Calculated properties

[DFT-r2SCAN] Ir2Cu2Rh (C2/m): lowest optical phonon at the zone centre (negative if imaginary) = 57.47 cm⁻¹